Compound & Symmetry & System & Theory & Calculated energy gap [eV] & measured \\
\hline
ZnGeAs$_{2}$ & I-42d, tetragonal & on the lattice of ZnGeP2 & PBE0 & 2.14 & unstrained ZnGeAs2 (chalcopyrite, I-42d): band gap 1.15 eV (at Γ) \\
Zr$_{2}$CuPdAl$_{2}$ & C2/m, monoclinic & - & PBEsol+DMFT & 0.00 & - \\
Hf$_{2}$Ru & I4/mmm, tetragonal & - & r2SCAN meta-GGA & 0.00 & - \\
AgAlSe$_{2}$O$_{8}$ & C2/m, monoclinic & - & HSE06 hybrid DFT & 3.77 & - \\